Compound & Space group & System & Functional & Remark & Surface energy per unit area [J m⁻²] \\
\hline
rhombohedral YLaPS & R3m & (11-20) surface plane, 4.0 Å thick film & HSE06 hybrid DFT & doubtful: it includes the strain energy of another functional's geometry & 1.12 \\
tetragonal Pd2La2Ge & P4/mbm & (101) surface plane, 10.6 Å thick film & rev-vdW-DF2 & doubtful: it includes the strain energy of another functional's geometry & 1.17 \\